First-principles data

Compound & Symmetry & Case & lab value & Functional & Calculated band gap [eV] \\
\hline
InGa$_{2}$Sb$_{3}$ (indium gallium antimonide) & Imm2, orthorhombic & - & - & rev-vdW-DF2 & 0.00 \\
Be$_{4}$I$_{5}$Br$_{3}$ & P1, triclinic & biaxially strained by -0.5% in the (001) plane & - & HSE06@PBE & 5.31 \\
Hf2ZrSnO8 & Pmm2 & - & - & PBE & 2.67 \\
pyrochlore Y$_{2}$Pt$_{2}$O$_{7}$ & - & - & - & LDA & 1.47 \\
Li2TaNbO6 & R-3 & at 6 GPa & - & HSE06@PBE & 4.93 \\
In2GaAl3N6 & Cm & -1.5% biaxial strain in the (001) plane & - & PBEsol & 1.64 \\
AgIn & P-6m2 & +1% biaxial strain in the (11-20) plane & - & PBE & 0.00 \\
lithium hydride & Fm$\bar{3}$m, cubic & -3% [110] uniaxial strain & - & HSE06@PBE & 3.72 \\
AlGaSb$_{2}$ (aluminum gallium antimonide) & P$\bar{4}$m2, tetragonal & - & - & HSE06@PBE & 0.88 \\
WMo$_{3}$Se$_{8}$ (tungsten molybdenum selenide) & Pmm2, orthorhombic & - & - & rev-vdW-DF2 & 0.83 \\
CsAgO (cesium silver oxide) & I4/mmm, tetragonal & - & - & HSE06@PBE & 2.95 \\
Bi$_{2}$InGaO$_{6}$ (bismuth indium gallium oxide) & P$\bar{6}$m2, hexagonal & fixed Y$_{2}$InGaO$_{6}$ cell & - & PBE & 1.28 \\
FePtPdNi intermetallic & Pmmm, orthorhombic & - & - & LDA & 0.00 \\
B1 barium monoselenide & - & - & band gap = 3.42 eV (NaCl type, single crystal, 2 K, indirect, X conduction band to Γ valence band) & GW (G₀W₀@PBE) & 3.04 \\
NiAs-type iron monotelluride & - & - & - & revTPSS & 0.00 \\
Ge$_{2}$ZrHfO$_{6}$ & Pmm2, orthorhombic & 3 GPa & - & PBE & 1.43 \\
GeSi$_{3}$O$_{8}$ & C2, monoclinic & -2% [001] uniaxial strain & - & LDA & 4.66 \\
Y$_{6}$ScInN$_{8}$ (yttrium scandium indium nitride) & P2/m, monoclinic & biaxially strained by +1% in the (001) plane & - & WC & 0.44 \\
Au2CuSn3 & R-3c & - & - & PBE & 0.00 \\
Ru4Cu3Al3 & C2/m & - & - & r2SCAN & 0.00 \\
MnZnO$_{2}$ (manganese zinc oxide) & P3m1, trigonal & FM ordering & - & PBEsol & 0.00 \\
hexagonal boron nitride & - & +3% [0001] uniaxial strain & unstrained BN (hexagonal, P63/mmc): band gap = 6.5 eV (approximate) & HSE06 & 4.97 \\
BiIn$_{2}$GaO$_{6}$ (bismuth indium gallium oxide) & R3, rhombohedral & - & - & HSE06@PBE & 3.04 \\
KNaI$_{2}$ (potassium sodium iodide) & R$\bar{3}$m, rhombohedral & biaxially strained by -3% in the (0001) plane & - & RPBE & 3.76 \\